First-principles data

r2SCAN+D3(BJ)-ATM run on ZrSc2Pt3Zn3 intermetallic [Amm2] finished: energy of formation = -0.95 eV/atom
GGA-PBEsol run on Ta4Nb2C5 [C2/m], (110) surface, 4.5 Å film finished: computed band gap = 0.00 eV
r²SCAN run on ScOF [Fddd], neutral missing fluorine atom, 48-atom simulation cell, with respect to the elemental phases finished: defect formation energy = 6.49 eV
HSE06+BSE run on GeP [R-3m], sheet, 1 layer finished: binding energy of the lowest direct exciton = 0.502 eV, energy of the lowest bright exciton = 2.328 eV
GGA-PBEsol run on Y4TeSe2 [R-3m] finished: density of states within about 0.4 eV of the Fermi level = 0.604 states/eV per atom
PBEsol+DMFT run on calcium vanadium boride CaVB4 [P6/mmm] finished: largest lasting moment of a d shell in the paramagnet = 0.154 μB, largest instantaneous moment of a d shell = 1.771 μB
LDA run on sodium rhodium fluoride NaRhF6 [Fm-3m], (0 0 1) face, 4.2 Å thin film finished: net moment = 0.25 μB/atom
r²SCAN run on SrRhBi intermetallic [P2_1/m], (0 1 0) face, 9.0 Å thin film finished: work function = 3.91 eV
GGA-PBEsol run on Pt3K6Ge2C16N18 [C2/m], middle one of the dopant pairs finished: interaction energy of the pair (negative for attraction) = -2.967 eV
HSE run on YScPd intermetallic [Pnma], (0 0 1) face, 12.5 Å thin film (remark: doubtful: it includes the strain energy of another functional's geometry) finished: surface energy = 1.21 J/m2
optPBE-vdW run on Ga4Zn2Rh8MgLi [I4/mmm] (remark: doubtful: it includes the strain energy of another functional's geometry) finished: energy of mixing from MgRh4ZnGa2 and LiRh4ZnGa2 in the P4/mmm structure = -0.781 meV/atom
r²SCAN run on Ta3Ti2C5 [R-3m], neutral Ta vacancy (site 2 of 2), 40-atom cell finished: density of states within about 0.4 eV of the Fermi level = 0.227 states/eV per atom
GGA-PBEsol run on HfAgCuIn intermetallic [F-43m] finished: bulk modulus = 130 GPa
mBEEF run on TiCu6Al6 intermetallic [C2/m], lead on the aluminum site (site 2 of 3), 1/12 substitution finished: density of states within about 0.4 eV of the Fermi level = 0.300 states/eV per atom
GGA-PBEsol run on Cr2Sc2CSi2 [C2/m], (1 0 0) face, 12.7 Å thin film finished: mean distance to the nearest neighbour = 2.138 Å, distance between the film's outermost nuclei = 11.85 Å, shortest distance between two atoms = 1.823 Å
LAK run on scandium gallium nitride Sc3Ga5N8 [I-4m2] finished: median energy of the optical transitions = 6.922 eV
SevenNet-0 (machine-learned potential) run on RuFeP4 [P2/m], (110) surface, 12.2 Å film finished: surface energy = 0.59 J/m2
mBEEF run on ZrHf2C2N [P-3m1], neutral zirconium-on-hafnium antisite defect, periodic cell with 24 atoms finished: density of states within about 0.4 eV of the Fermi level = 0.153 states/eV per atom
r²SCAN run on Y2CoNi3Ga4 intermetallic [P-4m2], neutral missing gallium atom (site 1 of 3), periodic cell with 30 atoms finished: mean outward shift of the defect site's first shell of neighbours = -0.779 Å, largest shift of a host atom = 0.780 Å
HSE run on tin sulfide SnS2 [I-42d], (1 1 0) face, 10.1 Å thin film finished: mean distance to the nearest neighbour = 2.344 Å, distance between the film's outermost nuclei = 10.33 Å, shortest distance between two atoms = 2.199 Å
r²SCAN run on Ge5Si [P-1], gallium on the germanium site (site 5 of 5), 1/20 substitution finished: substitution energy = 0.21 eV
HSE run on ReSeTe, sulfur on the selenium site (site 1 of 2) in a sheet, 1/12 substitution finished: computed widest gap near the Fermi level = 1.717 eV, computed gap between filled and empty levels = 1.717 eV
PET-OMat-S (machine-learned potential) run on Co2CaSi2N [I4/mmm] finished: shear modulus (Hill average) = 65.89 GPa, Young's modulus (Hill average) = 171.4 GPa, elastic constant C11 = 190.0 GPa, elastic constant C12 = 99.80 GPa, elastic constant C13 = 105.9 GPa, elastic constant C33 = 322.3 GPa
GGA-PBEsol run on rock-salt KH, neutral missing potassium atom, periodic cell with 32 atoms finished: computed widest gap near the Fermi level = 3.291 eV, computed gap between filled and empty levels = 0.000 eV
r2SCAN-L run on Fe8Pt4NiPd intermetallic [Amm2] finished: net moment = 1.66 μB/atom
TASK run on lithium tantalum oxide Li2TaO3 [C2/m], (0 1 0) face, 13.2 Å thin film finished: ionization energy = 3.24 eV
vdW-DF-cx run on francium indium oxide FrInO2 [I-42d], (1 1 0) face, 20.2 Å thin film (remark: doubtful: the cell may not be fully relaxed) finished: ionization energy = 4.46 eV
LDA run on gallium aluminum nitride Ga4Al3N7 [Cm], neutral missing gallium atom (site 4 of 4), periodic cell with 28 atoms finished: net spin moment of the cell = 3 μB, largest spin moment on one atom = 0.694 μB
TASK run on MgPd2Ag [P4/mmm], neutral Ag vacancy, 32-atom cell finished: density of states within about 0.4 eV of the Fermi level = 0.276 states/eV per atom
MS1 run on Rb3NbS2Te2 [Fmm2] (remark: doubtful) finished: hole mass (harmonic mean over directions) = 1.124 m_e
r²SCAN run on Ni3Te2Se4 [C2/m], (110) surface, 7.2 Å film finished: work function = 5.34 eV
GGA-PBEsol run on La2Y2Lu2O9 [P-3m1], Sc substituting for Y, 1 in 6 finished: computed widest gap near the Fermi level = 3.657 eV, computed gap between filled and empty levels = 3.657 eV